Simulation summary

| Formula | Space group | System | Functional | Remark | Result |
|---|---|---|---|---|---|
| otherwise clean Si(001)-2×1, with one C atom in the nearest like top site that isn't bonded to the site | - | reaction Cl* + H* → HCl(g) (recombinative desorption) at the two atoms of one dimer (Si-Cl and Si-H), 2.36 nm² cell | RPBE//r2SCAN+rVV10 | r2SCAN+rVV10 missed its lab check on barriers; no saddle was found | activation barrier 2.37 eV |
| amorphous 2:1:2 indium-gallium-zinc oxide | - | O atom (bonded to 2 In and 2 Zn; 3.71 Å from the defect) at interstitial H (charge +1; as a hydroxyl; nearest metals Ga at 2.3 Å, Ga at 2.5 Å, Zn at 2.7 Å, Ga at 3.3 Å and In at 3.3 Å) | DFT (r2SCAN) | not checked against measurements; a learned potential made the glass; includes a lasting rearrangement of the glass; without the cell's charged background, about 0.2 eV higher per unit of positive charge; with the core hole its sign may differ | O 1s binding energy shift in the initial-state approximation, relative to the O mean in the pristine film 0.46 eV; O 1s binding energy shift without final-state effects, relative to the same atom in the absence of the defect -0.01 eV |
| cleavage of adsorbed CH3C(CH2)(CH3)N into adsorbed CH3C(CH2)CH3 and one N adatom on the N-terminated (10-11) face of epsilon-TaN | - | - | rev-vdW-DF2 | not checked against measurements | energy of reaction with all species adsorbed separately -0.39 eV |
| low-cristobalite SiO2(101) with single (non-geminal) silanols at an areal density of 4.9 nm⁻² | - | ordered monolayer of the silanetriol C12H28O3Si (O-H* + R-Si(OH)3 → O-Si(OH)2R* + H2O, R = dodecyl), coverage 4.9 molecules nm⁻², 2 per surface cell | BEEF-vdW on rev-vdW-DF2 geometries | this kind of calculation missed its lab check; such changes were mostly too negative; the silanes aren't cross-linked | work function change upon coating (vacuum level shift, no band bending) -0.10 eV |
| the gas-phase dissociation SnEt3⁺ → SnEt2⁺ + C2H5 | - | - | ωB97M-V//ωB97X-D3(BJ) | not checked against measurements | reaction energy for dissociation at 0 K 2.79 eV |
| a-Al2O3 functionalized with OH at 7.2 groups/nm² | - | C atom (in C10H31N5Ta; bonded to 3 H and N; one of 10 alike) of reacted Ta(NMe2)5 (turned into C10H31N5Ta (with H from the slab, on O)), θ = 0.45 nm⁻² | PBEsol ΔSCF on r2SCAN+rVV10 geometries | not checked against measurements; one small patch, and a learned potential made the glass; the surface is metastable, as it has a lower form; other products may be lower | core-level C 1s binding-energy shift (relative to C bonded to 3 H and N in gaseous Ta(NMe2)5) 0.02 eV |
| Ru2Si | Pnma, No. 62 | Cl_{i} | LAK + defect scattering theory | not checked against measurements; a host atom left its site as it relaxed | average residual resistivity per at.% over crystal directions, dilute limit 55.3 μΩ cm per at.% |
| NH2NH adsorbed on the Mo (321) facet | - | - | RPBE//rev-vdW-DF2 | the same calculation in rev-vdW-DF2 missed its lab check | E_form using NH3 gas and H2 gas as references 0.53 eV |
| the Σ33 (441)[1-10] symmetric tilt grain boundary in fcc Au | - | - | DFT (r2SCAN) | - | largest cavity radius, center to nearest nucleus 2.25 Å |
| reaction of Zr(OH)3(NHZr(OH)3) with H3PO4 in water to give Zr(OH)3(OP(O)(OH)2) and Zr(OH)3(NH2) | - | in pure water, 1 M undissociated molecules, continuum solvation only | ωB97M-V/C-PCM//B3LYP-D4 | checked against only a few measurements | free energy of reaction ΔGr (T = 25 °C) -92.6 kJ mol⁻¹ |
| amorphous 2:1:3 indium-gallium-zinc oxide | - | O atom (bonded to 2 In, 1 Ga and 1 Zn; 2.62 Å from the defect) at interstitial H (charge +1; as a hydroxyl; nearest metals Ga at 2.4 Å, In at 2.6 Å, In at 2.7 Å, In at 2.8 Å and In at 3.1 Å) | DFT (r2SCAN) | such values missed their lab check; a learned potential made the glass | ¹⁷O C_Q -2.82 MHz; asymmetry parameter η of the electric field gradient tensor 0.35 |
| amorphous InGaZnO4 with a low mass density of 5.53 g cm⁻³ | - | O atom (of a hydroxyl; neighbours Ga at 1.94 Å (which has 4 O), Zn at 1.98 Å (4 O); H at 1.000 Å; 1.0 Å from the defect) at interstitial H (charge -1; as a hydroxyl; nearest metals Ga at 2.3 Å, Zn at 2.4 Å, Zn at 2.7 Å, Ga at 2.8 Å and In at 2.9 Å) | HSE06 on r2SCAN geometries | such values missed their lab check; a learned potential made the glass; metals trap two of the electrons, and in HSE06 such forms are almost never as stable as charge +1 | ¹⁷O C_Q 6.60 MHz; asymmetry parameter η of the electric field gradient tensor 0.19 |
| gaseous GeH3(NiPr2)⁺ | - | doublet, cation of: (diisopropylamino)germane | ωB97X-D3(BJ) | - | centre-to-ligand Ge–H distance 1.522 Å; Ge–N separation 1.945 Å; narrowest H–Ge–H angle 114 degrees; maximum H-Ge-H angle 115 degrees; smallest H–Ge–N bond angle 103 degrees; widest H–Ge–N angle 105 degrees |
| amorphous HfO2 with 6.7 OH per 100 Å² of surface | - | reaction O-H* + GaMe3 → O-GaMe2* + CH4 (GaMe3 = trimethylgallium), in-plane cell area 1.19 nm², pressure of the gas 10 Pa | transition-state theory on HSE06-D3(BJ)//r2SCAN+rVV10 | r2SCAN+rVV10 missed its lab check on sticking probabilities; one patch of a glass that a learned potential made | log10(net TOF / s⁻¹) at 150 °C, without competing reactions 4.3; log10(net TOF / s⁻¹) at 250 °C, without competing reactions 3.9; log10(net TOF / s⁻¹) at 350 °C, without competing reactions 3.1; log10(net TOF / s⁻¹) at 450 °C, without competing reactions 2.5 |
| bixbyite diindium trioxide | Ia-3, No. 206 | C_{In}, off-center C at the In(C2) site, vacancy-interstitial-like geometry, charge state +1, defect density 1e20 cm⁻³, electron-phonon scattering not included | r2SCAN + T-matrix and Boltzmann transport | this method missed its lab check on dopants that give free carriers; the defect's scattering is probably a little low; rough, as an atom is too loosely held to be harmonic | mean defect-induced phonon scattering rate at 0.5 THz 0.25 ns⁻¹; mean defect-induced phonon scattering rate at 1 THz 4.1 ns⁻¹; mean defect-induced phonon scattering rate at 1.5 THz 24 ns⁻¹; mean defect-induced phonon scattering rate at 2 THz 87 ns⁻¹; mean defect-induced phonon scattering rate at 3 THz 150 ns⁻¹; mean defect-induced phonon scattering rate at 4 THz 140 ns⁻¹ |
| gaseous IrOF3 | - | name: trifluorooxoiridium | PBE0-D3(BJ)//ωB97X-D3(BJ) | not checked against measurements | IE_v 11.67 eV; adiabatic IE 11.26 eV; vertical electron affinity 3.31 eV |
| clean Ru(0001) | - | reaction HfCp2Cl2 → C10H9Cl2Hf* + H* (by C-H scission; HfCp2Cl2 = dichlorobis(cyclopentadienyl)hafnium) at a full inhibitor layer of butanethiol (bound by BuSH → C4H9S* + ½ H2; 5.7 per nm²), less one molecule per cell,, 1.57 nm² periodic slab model | rev-vdW-DF2//r2SCAN+rVV10 | not checked against measurements; an unconfirmed saddle | transition-state level, with the zero of energy at the separated reactants 1.15 eV; energy barrier with respect to the adsorbed state 1.70 eV; transition-state destabilization by the inhibitor (positive if raised), inhibited minus uninhibited surface at their respective best sites 2.76 eV |
| charge-compensated Gd/Si co-doped polar orthorhombic HfO2 (Pca2_1) with Gd on 6.25% and Si on 3.12% of cation sites and vacancies on 1.56% of O sites | - | stress-free, Hf29Gd2SiO63 SQS supercell, one configuration | DFT (LDA) | not checked against measurements | a-axis lattice parameter 5.189 Å; b lattice parameter 4.999 Å; c-axis length 5.026 Å |
| solid Al2(C6H11O)2Cl4 (C6H11O has SMILES [O-]C1CCCCC1) | - | molecular crystal, sp. gr. P-1, Z(primitive) = 1 | rev-vdW-DF2 | - | average Al–Cl bond length 2.116 Å; average Al–O bond length 1.825 Å; smallest intermolecular H–H separation 2.23 Å; minimum intermolecular Cl–H distance 2.86 Å; minimum intermolecular C–H distance 2.99 Å; minimum intermolecular Al–C distance 4.04 Å |
| bare Cu(111) | - | SiH4 adsorbed, 0.88 nm² cell | transition-state theory on r2SCAN+rVV10 | - | Arrhenius activation energy Ea,des for desorption of the intact molecule, T = 250 °C 0.58 eV; log₁₀ of the Arrhenius prefactor for desorption of the intact molecule, in s⁻¹, at 250 °C 15.6; log10 of the molecular desorption rate constant in s⁻¹ at 150 °C 8.6; log10 of the molecular desorption rate constant in s⁻¹ at 250 °C 10.0; log10 of the molecular desorption rate constant in s⁻¹ at 350 °C 10.9; log10 of the molecular desorption rate constant in s⁻¹ at 450 °C 11.5 |
| first transition state in the aqueous cleavage of the Si-N bond of Si(NH2)3-N(SiH3)2 (a cluster model of silicon nitride) by water (helped by F⁻) | - | 3 further explicit waters, etchant at 1 mol/L, associative path; at this point: Si-O forms and 2 H transfers | ωB97M-V/SMD//B3LYP-D4 | - | Si–N(leaving group) Wiberg bond index 0.65; intrinsic atomic orbital (IAO) charge on the Si center 1.69 e; leaving-nitrogen IAO charge -1.33 e; Wiberg bond order of the Si–O bond being formed 0.44 |
| aluminum substituting for a single rhodium atom 0.5 Å beneath the silicon-terminated (011) surface of RhSi in the MnP structure | - | indexed with b < a < c | rev-vdW-DF2 | this method missed its lab check on pure metals | Al_Rh defect formation energy with chemical potentials from solid Al and solid Rh 1.35 eV; ΔE_seg (this site minus the equivalent site at 3.3 Å depth) -0.05 eV |
| H-terminated Si(100)-(2×1) with one H per dimer atom | - | reaction Si-H* + SiMe3(NMe2) → Si-NMe2* + SiHMe3 (ligand's swap with surface hydrogen), 1.18 nm² simulation cell | ωB97M-V//r2SCAN+rVV10 | not checked against measurements | precursor-state adsorption energy before reaction (negative = bound) -0.52 eV; energy change on going from the separated reactants to the separated products -0.05 eV; reaction energy excluding product desorption (separated reactants to adsorbed products) -0.42 eV; energy needed to release the adsorbed product into the gas phase 0.36 eV |
| diamond-cubic germanium | Fd-3m, No. 227 | (P_{Ge} + H_{i}) complex, at the measured lattice, charge 0, C3v symmetry, local vibrational mode: the highest of 4, mainly a stretch of Ge-H | DFT (r2SCAN) | the structure may be metastable in r2SCAN | mode kinetic energy fraction on the defect H 0.99; angle between ⟨111⟩ and the displacement of the defect H atom 0 degrees |